Simulation summary

Formula  Symmetry  System  Method  Remark  Result
zirconium nickel arsenide Zr<sub>2</sub>NiAs<sub>2</sub>  P6<sub>3</sub>/mmc, no. 194  -  PET-OMat-S (machine-learned potential)  -  energy of formation -0.98 eV per atom
rubidium tungsten oxide Rb<sub>4</sub>WO<sub>5</sub>  I4, no. 79  with the lattice vectors of Cs<sub>4</sub>WO<sub>5</sub>  PBEsol  -  mean electron mass 0.57 electron masses
C<sub>7</sub>H<sub>8</sub>Se  P2<sub>1</sub>, no. 4  at 0.5 GPa  rVV10  without LO-TO splitting  top optical phonon 3127 cm⁻¹
CoPtNiSi3  #25  -0.5% biaxial strain parallel to (100)  PBEsol  -  density of states within about 0.2 eV of the Fermi level 0.551 states/eV per atom; energy relative to the unstrained cell 0.232 meV/atom; mean in-plane stress, positive in tension -0.472 GPa